Computed values

At the PBEsol level, hexagonal Co6 Ge5 V1 Zr1 (P-6m2, No. 187) shows a volume of 12.7 Å³ per atom.
According to PBE+D3(BJ), trigonal Ga1 In3 S2 Se2 (P3m1, No. 156) (-1% (0001) biaxial strain) has a lowest optical phonon at the zone centre (negative if imaginary) of 20.24 cm⁻¹.
At the PBEsol level, GeSi3O8 (Cmmm) (-1.6% biaxial strain in the (001) plane) shows a longest distance from Si to its first shell of neighbours of 1.807 Å and a strain normal to the (001) plane of 0.928 %.
According to PBEsol, orthorhombic B1 Ni3 (Pnma, No. 62) (+2.4% axial strain in the [010] direction) has a computed band gap of 0.00 eV. As measured, unstrained B1 Ni3 (Pnma) has a band gap of 0 eV (a metal, no gap).
According to GW (G₀W₀@PBE), In3AlN4 (P3m1) has a computed smallest direct gap of 0.741 eV.
At the MACE-MPA-0 (machine-learned potential) level, orthorhombic Ge2 Nb1 Si2 Ti3 (Pmmm, No. 47) ([001]–[010] shear strain: +2.25%) shows an energy relative to the unstrained cell of 0.402 meV/atom and a shear stress of 0.367 GPa.
At the SCAN level, rhombohedral Bi1 La1 O6 Ti2 (R32, No. 155) shows a computed band gap of 0.00 eV.
At the PBEsol level, orthorhombic Hf1 Si6 Ti5 (Pmmm, No. 47) (P = 10 GPa) shows a density of states within about 0.4 eV of the Fermi level of 0.533 states/eV per atom.
According to GFN1-xTB (tight binding), monoclinic S1 Se3 Zr2 (Cm, No. 8) (-0.5% (100) biaxial strain) (remark: doubtful: it relaxed to a cell whose proportions differ from the given one's by over 8%) has an energy relative to the unstrained cell of 0.363 meV/atom and a mean in-plane stress, positive in tension of -0.500 GPa.
At the r²SCAN level, Na4SeSO8 (F222) (-1.2% uniaxial strain along [100]) shows an energy relative to the unstrained cell of 0.436 meV/atom and a uniaxial stress, positive in tension of -0.863 GPa.
According to PET-OMAD-S (machine-learned potential), tetragonal Bi2 Pd1 (I4/mmm, No. 139) (remark: doubtful: it includes the strain energy of another functional's geometry) has an energy relative to the C2/m structure of 34.41 meV/atom.
According to PET-OMat-S (machine-learned potential), trigonal C1 Nb1 Ta1 (P3m1, No. 156) (P3m1 chemical order, 17% hetero-pairs) has a volume of 14.1 Å³ per atom.
According to PBE, orthorhombic Hf1 Si8 Ti3 (C222, No. 21) (-3.6% (001) biaxial strain) has a lattice constant a of 4.696 Å, a lattice constant b of 8.352 Å, a lattice constant c of 8.454 Å, a density of 5.476 g/cm³, a mean distance to the nearest neighbour of 2.485 Å and a shortest distance from Si to its first shell of neighbours of 2.475 Å.
At the r²SCAN level, rhombohedral Al6 Ga1 N7 (R3m, No. 160) (-1% (0001) biaxial strain) shows a computed smallest direct gap of 3.878 eV.
According to r²SCAN, orthorhombic Li1 Mn1 O4 Sn1 (Imma, No. 74) has a magnetic moment of 0.00 μB per atom.
At the revPBE+D3(BJ) level, tetragonal Mg1 S2 Sn1 (P4/mmm, No. 123) shows a density of states within about 0.2 eV of the Fermi level of 0.059 states/eV per atom.
According to r²SCAN, Ba2PbHfO6 (P4/mmm) (remark: doubtful) has an electron effective mass of 0.33 electron masses.
According to rVV10, CuH4CoO4 (P-1) (+1.6% uniaxial strain along [100]) has a magnetic moment of 0.40 μB per atom.
At the LDA level, trigonal Ge1 Si3 (P3m1, No. 156) (+2% (10-10) biaxial strain) (remark: doubtful: the gap is so narrow that the bands may be crossed or inverted) shows a computed band gap of 0.02 eV.
According to HSEsol, Li3CrS4 (P-43m) has a computed band gap of 0.00 eV.
According to r²SCAN, a sheet of Ga1 In5 Se6 (-1.5% in-plane biaxial strain) has an energy relative to the unstrained cell of 4.019 meV/atom and a mean in-plane stress, positive in tension of -1.250 N/m.
At the rev-vdW-DF2 level, trigonal Nb1 Pt1 S2 Se2 (P3m1, No. 156) shows a volume of 20.5 Å³ per atom.
According to LDA, monoclinic Al3 Cu3 Ni1 (Cm, No. 8) (-1.5% axial strain in the [010] direction) has a density of states within about 0.2 eV of the Fermi level of 0.243 states/eV per atom.
According to PBEsol, trigonal Si2 Y1 Zn2 (P-3m1, No. 164) has a density of states at the Fermi level of 0.376 states/eV per atom.